According to hybrid DFT (HSE06), ordered Al0.25Ga0.75Sb (P-43m, cubic) (remark: doubtful: it includes the strain energy of another functional's geometry) has an energy relative to the composition-weighted average of GaSb and AlSb in their F-43m forms of 1.463 meV atom⁻¹.